rMS-RPBEl predicts that SnTiSe2Te2 (P3m1, trigonal) (pressurized to 1.5 GPa) has a DOS within ~0.2 eV of EF of 0.299 states/eV per atom.